- NaGeI3 in R3m: WC computed minimum direct band gap 1.032 eV
- SnSi5C3Ge3 in P3m1: GFN1-xTB (tight binding) mean atomic volume 17.2 Å3/atom